Simulation summary

an O vacancy near the interface of amorphous HfO2 on amorphous InGaZn4O7, 0.6 Å into the amorphous InGaZn4O7 from interface 1, total charge 0, reaction: the O vacancy + H2 → 2 H on its cations by RPBE (remark: one path at one site in one model; the H2 is bound to the site; the reactants have a lower arrangement; the products have a lower arrangement; not checked against measurements) -> reaction energy -1.35 eV
non-defect Hf-O bond near the interface of a-SiO2 covered by a-HfO2, 2.1 Å into the amorphous HfO2 from interface 1, total charge 0, reaction: among the atoms of Hf-O + NH3, a step that breaks Hf-O, Hf-O, Hf-O, Hf-O, Hf-O, Hf-O, Hf-O and N-H and forms Hf-O, Hf-N, Hf-O and O-H by r²SCAN+rVV10 (remark: one path at one site in one model; an end point may not be fully relaxed; not checked against measurements) -> reaction energy 2.52 eV
a regular Ga-O bond near the interface of amorphous Al2O3 on amorphous InGa3Zn2O8, 1.3 Å into the amorphous Al2O3 from interface 1, total charge 0, reaction: among the atoms of Ga-O + H2, a step that breaks H-H and forms O-H and Al-H by HSE06 (remark: one path at one site in one model; not checked against measurements) -> reaction energy 0.90 eV
Si2N2O on a Si(001) substrate, Si dangling bond (backed by three Si, a centre of the Pb family) near the interface, 0.8 Å into the Si from interface 1, total charge +1, reaction: among the atoms of Si-H + H in a bond of the channel, a step that breaks Si-H and forms Si-Si and H-H by r²SCAN (remark: one path at one site in one model; the same calculation in HSE06 missed its lab check) -> reaction energy 0.64 eV
SiO2 on a Si(001) substrate, Si dangling bond (backed by three Si, a model of the Pb1 centre) near the interface, 0.6 Å into the Si from interface 2, total charge 0, reaction: Si-H + NH3 → Si-NH2 + H2 by r²SCAN (remark: one path at one site in one model; an end point may not be fully relaxed; the path dips below its start; not checked against measurements) -> reaction energy -0.73 eV
N dangling bond (backed by three Ga) near the interface of Si3N4 on the polar faces of GaN, 0.9 Å into the GaN from interface 2, the N face, (000-1), of GaN against Si3N4, total charge 0, reaction: N-H + H′2 → N-H′ + HH′ by HISS (remark: one path at one site in one model; not checked against measurements) -> reaction energy 0.67 eV
a regular O atom near the interface of amorphous Al2O3 on amorphous InGaZn4O7, 1.3 Å into the amorphous Al2O3 from interface 2, total charge +1, reaction: O-H → H on another O, sought towards the channel's middle by r²SCAN (remark: one path at one site in one model; the reactants have a lower arrangement; the products have a lower arrangement; not checked against measurements) -> reaction energy -0.07 eV
regular Si-O bond near the interface of SiO2 on the polar faces of GaN, 1.3 Å into the amorphous SiO2 from interface 1, the Ga face, (0001), of GaN against SiO2, total charge 0, reaction: Si-O + H2O → Si-OH + H-O by r²SCAN (remark: one path at one site in one model; an end point may not be fully relaxed; the products have a lower arrangement; not checked against measurements) -> reaction energy 0.25 eV
non-defect Si-O bond near the interface of a-SiO2 covered by a-La2O3, 2.7 Å into the amorphous SiO2 from interface 1, total charge 0, reaction: Si-O + H2O → Si-OH + H-O by HISS (remark: one path at one site in one model; not checked against measurements) -> reaction energy -1.81 eV
a regular Ga-O bond near the interface of amorphous HfO2 on amorphous InGaZnO4, 1.4 Å into the amorphous InGaZnO4 from interface 1, total charge 0, reaction: among the atoms of Ga-O + HF, a step that breaks Ga-O, In-O, In-O, In-O, In-F, In-O, In-O, Zn-O, Zn-O, O-Hf, O-Hf and Hf-O and forms Ga-F, Ga-O, Ga-O, Ga-O, In-O, In-O, In-O, In-O, Zn-O, O-Hf, Hf-O, Hf-O and Hf-H by r²SCAN (remark: one path at one site in one model; may include a change elsewhere in the stack; not checked against measurements) -> reaction energy 1.16 eV
near-interfacial regular Si-O bond in model 2 of the amorphous SiO2/InGaZnO4 stack, both layers being amorphous, 0.8 Å into the amorphous SiO2 from interface 2, total charge 0, reaction: Si-O + H2 → Si-H + H-O by RPBE (remark: one path at one site in one model; not checked against measurements) -> reaction energy 0.94 eV
a Si dangling bond (backed by two Si and one Ge) near the interface of HfO2/SiO2 on Si0.5Ge0.5(001) strained to Si, 0.6 Å into the Si0.5Ge0.5 from interface 4, the lower (001) face of Si0.5Ge0.5 against SiO2, total charge 0, reaction: Si• + H2 → Si-H + H by LC-ωPBE (remark: one path at one site in one model; the released atom ends up bonded, not free; the products have a lower arrangement; the same calculation in HSE06 missed its lab check) -> reaction energy 0.35 eV
a regular Al-O bond near the interface of Al2O3 on GaN(0001), 1.6 Å into the amorphous Al2O3 from interface 1, the Ga face, (0001), of GaN against Al2O3, total charge 0, reaction: among the atoms of Al-O + HF, a step that breaks O-Al, Al-O and O-Al and forms Ga-O, O-Al, O-Al, O-Al, Al-O and Al-F by HISS (remark: one path at one site in one model; not checked against measurements) -> reaction energy -0.27 eV
a Ga dangling bond (backed by three N) near the interface of SiO2 on the polar faces of Al0.25Ga0.75N, 0.6 Å into the Al0.25Ga0.75N from interface 1, the metal face, (0001), of Al0.25Ga0.75N against SiO2, total charge 0, reaction: Ga• + HCl → Ga-Cl + H by HISS (remark: one path at one site in one model; the released atom ends up bonded, not free; an end point may not be fully relaxed; may include a change elsewhere in the stack; the path dips below its start; not checked against measurements) -> reaction energy -0.75 eV
V_N near the Si3N4/Si(001) interface, 2.1 Å into the amorphous Si3N4 from interface 1, total charge +2, reaction: H in the N vacancy → the vacancy + H on a nearby anion by HISS (remark: one path at one site in one model; the products have a lower arrangement; not checked against measurements) -> reaction energy 1.05 eV
Si DB backed by three Si atoms near the Si(001)/HfSiO4 interface, 0.6 Å into the Si from interface 1, the upper (001) face of Si against HfSiO4, total charge 0, reaction: Si• + HF → Si-F + H by RPBE (remark: one path at one site in one model; the released atom ends up bonded, not free; not checked against measurements) -> reaction energy 0.85 eV
near-interface oxygen vacancy in a-Al2O3/a-In3GaZn2O8, 1.4 Å into the amorphous Al2O3 from interface 2, total charge +2, reaction: H in the O vacancy + H on a nearby anion → the vacancy + H2 by r²SCAN (remark: one path at one site in one model; the reactants have a lower arrangement; the products have a lower arrangement; not checked against measurements) -> reaction energy 0.75 eV
a regular Al-O bond near the interface of amorphous ZrO2 on amorphous Al2O3, 1.0 Å into the amorphous Al2O3 from interface 1, total charge 0, reaction: among the atoms of Al-O + HF, a step that breaks Zr-F, Zr-F, O-Al, O-H and Al-O and forms O-H, Al-F and Al-F by r²SCAN (remark: one path at one site in one model; an end point may not be fully relaxed; not checked against measurements) -> reaction energy -0.17 eV
a Si dangling bond (backed by three C) near the interface of SiO2 on 4H-SiC(11-20), 0.8 Å into the 4H-SiC from interface 2, total charge 0, reaction: Si-H → bare Si + H in a nearby bond by r²SCAN (remark: one path at one site in one model; the bonds that change differ from those named; an end point may not be fully relaxed; the path dips below its end; the same calculation in HSE06 missed its lab check) -> reaction energy 2.90 eV
Si dangling bond (back-bonded to two Ge and one O) near the HfO2/SiO2/Si0.75Ge0.25(001) interface with Si0.75Ge0.25 strained to Si, 0.4 Å into the Si0.75Ge0.25 from interface 4, the lower (001) face of Si0.75Ge0.25 against SiO2, total charge 0, reaction: among the atoms of Si• + H2S, a step that breaks Hf-S and forms Si-S and Hf-H by HSE06 (remark: one path at one site in one model; not checked against measurements) -> reaction energy 0.46 eV
Si4O5N2 on a Si(001) substrate, Si dangling bond (backed by three Si, a model of the Pb1 centre) near the interface, 1.0 Å into the Si from interface 2, total charge 0, reaction: among the atoms of Si-F + H2O, a step that breaks Si-F and Si-O and forms Si-O and Si-F by r²SCAN+rVV10 (remark: one path at one site in one model; not checked against measurements) -> reaction energy 0.80 eV
an N dangling bond (backed by three Ga) near the interface of Al2O3 on Al0.25Ga0.75N(0001), 1.0 Å into the Al0.25Ga0.75N from interface 2, the N face, (000-1), of Al0.25Ga0.75N against Al2O3, total charge +1, reaction: among the atoms of N-H + H on an anion, a step that breaks N-H and O-H and forms N-H and O-H by HISS (remark: one path at one site in one model; not checked against measurements) -> reaction energy 0.00 eV
As dangling bond (backed by two Ga and one As) near the interface of Al2O3 on As-terminated GaAs(001), 1.6 Å into the GaAs from interface 2, the lower As-terminated (001) face of GaAs against Al2O3, total charge 0, reaction: As-H → bare As + H in a nearby bond by r²SCAN (remark: one path at one site in one model; the bonds that change differ from those named; not checked against measurements) -> reaction energy -0.43 eV
As dangling bond with one As, one Ga and one In back-bond near the Al2O3/As-terminated In0.5Ga0.5As(001) interface, 1.3 Å into the In0.5Ga0.5As from interface 1, the upper As-terminated (001) face of In0.5Ga0.5As against Al2O3, total charge 0, reaction: As• + H2O → As-OH + H by RPBE (remark: one path at one site in one model; the released atom ends up bonded, not free; an end point may not be fully relaxed; the path dips below its start; not checked against measurements) -> reaction energy 1.15 eV
Si dangling bond back-bonded to three C atoms near the Al2O3/4H-SiC(0001) interface, 0.8 Å into the 4H-SiC from interface 1, the Si face, (0001), of 4H-SiC against Al2O3, total charge +1, reaction: Si-H + H in a bond of the channel → bare Si + H2 by r²SCAN (remark: one path at one site in one model; an end point may not be fully relaxed; the path dips below its end; the same calculation in HSE06 missed its lab check) -> reaction energy -0.43 eV
an O vacancy near the interface of amorphous Al2O3 on amorphous InGaZnO4, 1.4 Å into the amorphous Al2O3 from interface 2, total charge +2, reaction: H in the O vacancy + H on a nearby anion → the vacancy + H2 by HSE06 (remark: one path at one site in one model; the start differs between HSE06 and r2SCAN; the end differs between HSE06 and r2SCAN; not checked against measurements) -> reaction energy 0.89 eV
Si DB (Si_3 back-bonded) near SiO2/Si0.75Ge0.25(001), with Si0.75Ge0.25 strained to Si, 0.8 Å into the Si0.75Ge0.25 from interface 2, total charge -1, reaction: Si-H + H in a bond of the channel → bare Si + H2 by r²SCAN (remark: one path at one site in one model; the bonds that change differ from those named; the reactants have a lower arrangement; the products have a lower arrangement; the same calculation in HSE06 missed its lab check) -> reaction energy 0.37 eV
Si DB backed by three Si atoms near the Si(001)/HfO2 interface, 0.7 Å into the Si from interface 2, the lower (001) face of Si against HfO2, total charge 0, reaction: Si• + NH3 → Si-NH2 + H by LC-ωPBE (remark: one path at one site in one model; the released atom ends up bonded, not free; not checked against measurements) -> reaction energy -0.06 eV
non-defect Hf-O bond near the interface of a-In3GaZn2O8 covered by a-HfO2, 1.7 Å into the amorphous HfO2 from interface 1, total charge 0, reaction: among the atoms of Hf-O + H2, a step that breaks Zn-O and H-H and forms In-H, Zn-O and O-H by r²SCAN (remark: one path at one site in one model; not checked against measurements) -> reaction energy -0.11 eV
near-interface regular Ge-Ge bond in GeO2 on Ge(001), 1.1 Å into the Ge from interface 1, total charge 0, reaction: among the atoms of Ge-Ge + NH3, a step that breaks Ge-Ge, Ge-Ge, Ge-N and N-H and forms Ge-H, Ge-N and Ge-H by HSE06 (remark: one path at one site in one model; not checked against measurements) -> reaction energy 2.72 eV